compound, symmetry, functional, remark, ΔH_f [eV per atom]
TaRhNi2, I4/mmm, rMS-RPBEl, -, -0.41
Zn2Pt2LaMg, P-3m1, PBEsol, -, -0.75
InAgCu4, Cmmm, r²SCAN, -, 0.04
PtPd3Sc2, R-3m, HSE06, -, -0.88
Au3Ba, R-3m, HSE06, -, -0.53
Cs2CaSe2, Ibam, revTPSS, doubtful: it includes the strain energy of another functional's geometry, -1.50
AuVTi2, Ama2, r²SCAN, -, -0.30
TiAuZn, P63/mmc, r²SCAN, -, -0.37